Simulation summary

Ti$_{2}$N$_{2}$S (#36) by SevenNet-l3i5+D3(BJ) (machine-learned potential) → E$_{f}$ -1.3 eV/atom
W$_{2}$S$_{3}$Se (#164), ordering with P$\bar{3}$m1 symmetry, 20% of pairs unlike by r²SCAN+D3(BJ) → E$_{f}$ -0.9 eV/atom
BaSrHfZrO$_{6}$ (#129) by LDA (remark: doubtful: it includes the strain energy of another functional's geometry) → E$_{f}$ -3.8 eV/atom
Ga$_{3}$InB$_{2}$N$_{6}$ (#156) by vdW-DF-C09 (remark: doubtful: it includes the strain energy of another functional's geometry) → E$_{f}$ 0.0 eV/atom